First-principles data

amorphous SiO2 with 4.1 OH per nm², carrying the product of O-H* + RuCp2 → O-Ru(C5H5)* + CpH, reaction Ru(C5H5)* + H2 → RuH* + CpH, lateral cell area 1.45 nm², under 10 Pa of gas by transition-state theory on rev-vdW-DF2//r²SCAN+rVV10 (remark: not checked against measurements; a lower path may exist; a structure isn't fully relaxed; one patch of a glass that a learned potential made; the precursor's own reaction is doubtful; the product can fall back, so it assumes a further step that takes 1 s; the slab has a lower form) -> log10 of the net rate per site in s⁻¹, ignoring competing reactions (150 °C) -14.2, log10 of the net rate per site in s⁻¹, ignoring competing reactions (250 °C) -13.7, log10 of the net rate per site in s⁻¹, ignoring competing reactions (350 °C) -13.3, log10 of the net rate per site in s⁻¹, ignoring competing reactions (450 °C) -13.0